First-principles data

compound	symmetry	case	theory	remark	result
CuAu-ordered Ga$_{0.5}$Al$_{0.5}$As	-	W replacing Al, alloy with ordered site occupancies, growth conditions best suited to forming the defect, μ_W − μ_W(elemental) = 0 eV, μ_Al − μ_Al(elemental) = -1.09 eV	r2SCAN with HSE06 band edges	not checked against measurements	formation energy with the Fermi level at midgap 2.68 eV
anatase O$_2$Ti	I4$_1$/amd	As replacing O, chemical potentials referenced to the elemental phases	r2SCAN with HSE06 band edges	an unsure finite-size correction; not checked against measurements	formation energy with the Fermi level at midgap -0.09 eV; most stable charge state with the Fermi level at midgap 7 e
zinc-blende GaSb	F-43m	Mg on Ga's site, with the pure elements as reservoirs	HSE06	an unsure finite-size correction; not checked against measurements	formation energy with the Fermi level at midgap 0.11 eV; most stable charge state with the Fermi level at midgap -1 e; defect formation energy at the valence band maximum (q = -1) 0.55 eV
monoclinic As$_2$Se$_3$	-	Cu replacing As, Wyckoff 4e, CN = 3 (Se), ⟨d⟩ = 2.43 Å, μ = μ(pure element) for each species	HSE06	not checked against measurements	formation energy with the Fermi level at midgap 0.81 eV; most stable charge state with the Fermi level at midgap -1 e; defect formation energy at the valence band maximum (q = +2) 0.03 eV; defect formation energy at the valence band maximum (q = -1) 1.84 eV; defect formation energy at the valence band maximum (q = -2) 3.22 eV
cubic AlAs	-	H replacing As, chemical potentials referenced to the elemental phases	HSE06	not checked against measurements	formation energy with the Fermi level at midgap 3.87 eV; most stable charge state with the Fermi level at midgap 0.00 e; defect formation energy at the valence band maximum (q = +2) 2.07 eV; defect formation energy at the valence band maximum (q = 0) 3.87 eV; defect formation energy at the valence band maximum (q = -1) 5.58 eV; defect formation energy at the valence band maximum (q = -2) 7.45 eV
cubic O$_3$SrTi	Pm$\bar{3}$m	B replacing Sr, chemical potentials referenced to the elemental phases	HSE06	not checked against measurements	formation energy with the Fermi level at midgap 1.97 eV; most stable charge state with the Fermi level at midgap 1 e; defect formation energy at the valence band maximum (q = +1) 0.31 eV
zinc-blende InP	-	Cl at an interstitial site, chemical potentials referenced to the elemental phases	rev-vdW-DF2 with HSE06 band edges	a lower state may be missing; not checked against measurements	formation energy with the Fermi level at midgap 0.98 eV; most stable charge state with the Fermi level at midgap 1 e
tetragonal O$_3$PbTi	-	As replacing O, Wyckoff 1b site with 1 Ti neighbours, mean distance 1.76 Å, under the most favourable growth conditions, Δμ_As = -0.01 eV and Δμ_O = -2.51 eV relative to the elemental phases	r2SCAN with HSE06 band edges	not checked against measurements	formation energy with the Fermi level at midgap 3.90 eV